Computed values

B20 CrGe (P213), at 6 GPa by PBEsol+DMFT => largest lasting moment of a d shell in the paramagnet 0.793 μB, largest instantaneous moment of a d shell 2.130 μB, mass enhancement of the quasiparticles 1.816
Cr2Ti2HfN5 (R3m) by PBEsol => density of states within about 0.2 eV of the Fermi level 0.362 states/eV per atom, spin polarisation near the Fermi level -14.53 %, largest spin moment on one atom 1.986 μB
FeNb2S6 (Cm) by rVV10 => volume 18.8 Å³ per atom
Pb2MgZnS4 (Pmm2), on the lattice of Pb2MgSnS4 by r²SCAN => mean distance to the nearest neighbour 2.651 Å, mean distance from the Zn site to its 6 nearest neighbours 2.731 Å
Mo3Cr3Ge2 (R32) by HSE06 => volume 13.2 Å³ per atom
CaSrTe4 (P4/nbm) by PBEsol => elastic constant C44 22.46 GPa, Poisson's ratio (Hill average) 0.265, longitudinal speed of sound in a polycrystal 3.491 km/s, transverse speed of sound in a polycrystal 1.976 km/s, elastic Debye temperature 206.7 K
CaPtO3 (P63/mmc) by SCAN (remark: doubtful: it includes the strain energy of another functional's geometry) => energy of formation -1.61 eV per atom
KTlC2O6 (R-3) by MACE-MPA-0+D3(BJ) (machine-learned potential) => energy of formation -1.57 eV per atom